DFT results

crystal	system	theory	remark	radius of the largest void, to the nearest nucleus (at 21% strain) [Å]	largest lateral slip between neighbouring atoms (at 21% strain) [Å]
Bi substituting for Cu at the Σ9 (221)[1-10] symmetric tilt grain boundary in fcc Cu	one Bi atom per 0.39 nm² of boundary, pulled along its normal at 0 K with the lateral lattice held, 80-site bicrystal 5.1 Å across at its narrowest with boundaries 12 Å apart, strain counted from the clean bicrystal's length	r²SCAN	not fully relaxed	3.7	4.1